| crystal | space group | case | theory | remark | result | experiment |
|---|---|---|---|---|---|---|
| SrNbWO6 | No. 11 | - | r2SCAN | - | magnetization M 0.0 Bohr magnetons per atom | - |
| MnNiZn2Ge2 | No. 115 | - | r2SCAN | - | crystallographic density D_x 7.38 g cm⁻³; crystal binding energy relative to isolated atoms 3.22 eV/atom; total density of states (TDOS) at E_F 0.265 per eV per atom | - |
| AgHg2InTe4 | No. 121 | - | r2SCAN+rVV10 | - | average volume per atom 34 A^3/atom | - |
| SbAsSe4 | No. 5 | - | r2SCAN+rVV10 | - | crystallographic density D_x 5.26 g cm⁻³; energy above the convex hull of competing phases 13 meV/atom; crystal binding energy relative to isolated atoms 2.94 eV/atom | - |
| Ti3V2N5 | No. 194 | - | r2SCAN | - | average volume per atom 9 A^3/atom | - |
| FeRu2B | No. 187 | - | r2SCAN | - | largest site-resolved magnetic moment 3.06 μB; μ_0M_s 0.00 T; Fermi-level spin polarization magnitude 0.00 %; min(E_non-FM) − E_FM -183.7 meV per magnetic atom | - |
| Ta2MoC2 | No. 70 | - | r2SCAN | - | average volume per atom 12 A^3/atom | - |
| HgWI6 | No. 2 | - | r2SCAN+rVV10 | - | calculated band gap 1.6 eV | - |
| BaRuI6 | No. 162 | - | r2SCAN | - | crystallographic density D_x 4.32 g cm⁻³; energy above the convex hull of competing phases 127 meV/atom; crystal binding energy relative to isolated atoms 2.72 eV/atom | - |
| ZnBe2Si3N6 | No. 5 | - | r2SCAN | - | E_form -1.2 eV/atom | - |
| Mn4Rh3Pt | I4/mmm | - | r2SCAN | the crystal is unstable | energy required to release solid manganese 0.79 eV per Mn atom | - |
| Zn2BeSe3 | No. 144 | - | HSE06 | - | calculated band gap 3.2 eV | - |
| EuPtTiTe5 | No. 11 | - | r2SCAN | - | crystallographic density D_x 7.20 g cm⁻³; energy above the convex hull of competing phases 84 meV/atom; crystal binding energy relative to isolated atoms 3.87 eV/atom; total density of states (TDOS) at E_F 0.22 per eV per atom | - |
| Fe6AlGe | No. 123 | (112) surface plane | r2SCAN | - | work function Φ 4.7 eV | - |
| NaFeCr2O8 | No. 12 | - | r2SCAN+U | - | crystallographic density D_x 3.22 g cm⁻³; energy above the convex hull of competing phases -24 meV/atom | - |
| BeCN2 | No. 166 | - | r2SCAN | - | crystallographic density D_x 1.58 g cm⁻³; energy above the convex hull of competing phases 370 meV/atom; crystal binding energy relative to isolated atoms 5.47 eV/atom | - |
| CrSe | No. 131 | - | r2SCAN | - | magnetization M 2.0 Bohr magnetons per atom | - |
| Ni2SnRuO6 | R-3m | - | r2SCAN+U+rVV10 | - | crystallographic density D_x 6.51 g cm⁻³; energy above the convex hull of competing phases 337 meV/atom; total density of states (TDOS) at E_F 0.34 per eV per atom | - |
| LuCoIn2 | No. 63 | - | r2SCAN | - | K_0 82 GPa | - |
| NaCa2Se | P4/nmm | - | r2SCAN | - | crystallographic density D_x 2.26 g cm⁻³; energy above the convex hull of competing phases 44 meV/atom; crystal binding energy relative to isolated atoms 3.06 eV/atom; total density of states (TDOS) at E_F 0.42 per eV per atom | - |
| K2LiSb3O9 | C2/c | - | r2SCAN | - | calculated band gap 2.2 eV | - |
| NaV(SO4)F2 | No. 14 | - | r2SCAN+U | the magnetic order is undecided | largest site-resolved magnetic moment 1.53 μB; μ_0M_s 0.20 T; min(E_non-FM) − E_FM 0.0 meV per magnetic atom | - |
| MnS | No. 87 | - | HSE06 | - | calculated minimum direct band gap 3.42 eV; crystallographic density D_x 2.77 g cm⁻³ | MnS (α, green, cubic, Fm-3m): density 4.06 g/cm³ |
| LiMgHfNbO6 | No. 146 | - | r2SCAN | - | K_0 125 GPa | - |